Computed values

Within RPBE ΔSCF on r2SCAN+rVV10 geometries, a W atom (in Cl5W; bonded to 5 Cl, and to Co and Si of the surface) of reacted WCl6 (split into Cl5W (on Co and Si) and Cl (on Si)) on CoSi$_{2}$(111) without adsorbates, its outer trilayer consisting of one Co plane between two Si planes (surface coverage 0.91 nm⁻²) (remark: not checked against measurements; other products may be lower; less sure for a transition metal in a compound) is found to have a XPS chemical shift of W 4f7/2 vs. W bonded to 6 Cl in WCl$_{6}$(g) (adsorbate-free surface work function added) of -5.20 eV.
an isolated Pt adatom on 1 ML pseudomorphic Cu/Pt(111) was studied in r2SCAN+rVV10 (remark: the program warned about an electronic state; the added element's arrangement is assumed), where its adatom–Cu bond length (shortest) at the most stable site equals 2.40 Å, its Δz from the clean surface's topmost atom, at the most stable binding site equals 1.60 Å, its net atomic charge from Bader analysis at the most stable site equals -0.52 e and its size of the adatom's Hirshfeld spin moment at its lowest-energy binding site equals 0.00 μB.
Within HSE06-D3(BJ)//r2SCAN+rVV10 with a ωB97M-V cluster correction, the etch step (*Ge)Ge(OH)3 + H2O(g) → *GeH + Ge(OH)4(g) (H2O breaking the last Ge-Ge back bond) on Ge(111) with a single hydrogen atom chemisorbed on each first-layer germanium atom (computational cell spanning 1.25 nm² in the surface plane) (remark: not checked against measurements) is found to have a ΔE$_{ads}$ prior to reaction (< 0 when bound) of -0.47 eV, a ΔE$_{rxn}$ with reactants and products at infinite separation of 0.43 eV, a ΔE (separated reactants → adsorbed products) of 0.12 eV and a desorption energy of the gas-phase product of 0.31 eV.
A $\mathrm{Bi_{Se}}$ center in monoclinic arsenic triselenide in P2$_{1}$/c (Wyckoff position 4e, coordinated by 2 As at 2.45 Å on average) was studied in DD-RSH-CAM, where its shortest Bi–Se bond length, q = +3 equals 2.79 Å, its displacement of Bi from the lattice site in charge state +3 equals 1.04 Å, its shortest Bi–As bond length, q = +1 equals 2.82 Å, its displacement of Bi from the lattice site in charge state +1 equals 0.69 Å, its shortest Bi–As bond length, q = 0 equals 2.77 Å and its displacement of Bi from the lattice site in charge state 0 equals 0.43 Å.
An ordered alloy with Hf on 1 of 16 Cu sites in Cu in Fm-3m (neutral Cu15Hf cell of symmetry Im-3m, in tension along [110], other stresses relaxed) was studied in r2SCAN, where its volume change at 1% tensile strain equals 0.3 %, its volume change at 2.5% tensile strain equals 0.6 %, its volume change at 3.8% tensile strain equals 0.8 %, its volume change at 4.4% tensile strain equals 0.9 %, its volume change at 5% tensile strain equals 1.0 % and its volume change at 5.5% tensile strain equals 1.1 %.
The reaction Si-C + HBr → Si-Br + H-C of one molecule with one Si-C bond in a-SiC:H (42 at.% H, Si$_{40}$C$_{44}$H$_{60}$) (3 typical bonds, averaged) was studied in rev-vdW-DF2 on r2SCAN+rVV10 geometries (remark: the same calculation in r2SCAN+rVV10 missed its lab check on reaction energies; the glass is a bond-switching model; many such bonds gave no path), where its energy of the product minus that of the free molecule plus the empty glass equals 1.29 eV.
Within r2SCAN with semicore states, an O atom (bonded to 3 In at 2.08 to 2.15 Å) in amorphous indium gallium oxide with an atomic In:Ga ratio of 1:2 (pristine structure from quench run 3) (remark: such values missed their lab check; a learned potential made the glass) is found to have an oxygen-17 quadrupolar coupling C_Q of 5.01 MHz.
the splitting of the Hf–N bond of HfF$_{3}$-NH$_{2}$ (a molecular model of the oxidised surface of hafnium nitride) on reaction with HCl in water (explicit solvation by 3 extra waters, 1 molar etchant in preassociated form, bond from metal to entering group formed first) was studied in DLPNO-CCSD(T)/CBS//B3LYP-D4 plus ωB97M-V/SMD solvation (remark: this method missed its lab check; the metal has fewer neighbors than in many solids, so may react far more easily than its film; the metal may hold too few waters; ωB97M-V's barriers on metals are below measured ones), where its Gibbs free energy of activation ΔG‡ at 25 °C for the greatest climb from the reactants or any previously reached minimum equals 44.9 kJ mol⁻¹ and its log10 of the Eyring rate constant per bond (s⁻¹) at 25 °C and 1 M preassociated etchant equals 4.9.
Within r2SCAN, a Zn atom (bonded to 3 O; to 4 O without the defect; 1.72 Å from the defect) (the higher in shift of 2 such) at an O vacancy (charge 0; the missing O was bonded to 1 Ga and 3 Zn; nearest metals Ga at 1.4 Å, Zn at 1.7 Å, Zn at 1.7 Å, Zn at 2.3 Å and Zn at 3.3 Å) in amorphous In-Ga-Zn oxide (In:Ga:Zn = 1:1:2) (remark: not checked against measurements; a learned potential made the glass; with the core hole its sign may differ) is found to have an initial-state zinc 1s core-electron binding energy minus its mean value in the film without defects of 0.75 eV and a Zn 1s binding energy shift without final-state effects, relative to the same atom in the absence of the defect of 0.90 eV.
a single Fe adatom on bare TiC(100) was studied in r2SCAN+rVV10, where its adatom–C bond length (shortest) at the most stable site equals 2.00 Å, its Δz from the clean surface's topmost atom, at the most stable binding site equals 1.54 Å, its net atomic charge from Bader analysis at the most stable site equals 0.46 e and its size of the adatom's Hirshfeld spin moment at its lowest-energy binding site equals 2.72 μB.
A $\mathrm{Re_{Zr}}$ center in zircon-type ZrSiO$_{4}$ (using elemental reference phases for the atomic chemical potentials) was studied in rev-vdW-DF2 with HSE06 band edges (remark: not checked against measurements), where its formation energy ΔE$_{f}$ with the Fermi level at the center of the bandgap equals 9.35 eV and its favored charge state for the Fermi level at the gap center equals 1 e.
the reaction SiH2I2* → SiHI2* + H* on Ru/Si-terminated CsCl-type RuSi(110) precovered with 14.4 Si per nm² (0.97 nm² cell) was studied in harmonic transition-state theory on r2SCAN+rVV10//rev-vdW-DF2 (remark: the same calculation in rev-vdW-DF2 missed its lab check on clean surfaces' barriers; the surface itself rearranges), where its log10 k$_{fwd}$ (s⁻¹) at 200 °C equals 6.2, its log10 k$_{fwd}$ (s⁻¹) at 300 °C equals 7.3, its log10 k$_{fwd}$ (s⁻¹) at 400 °C equals 8.1, its lg(k$_{rev}$/s⁻¹) at 300 °C, site-normalised, unit coverages equals 3.1 and its log10 of the reactive sticking coefficient at 300 °C equals -5.1.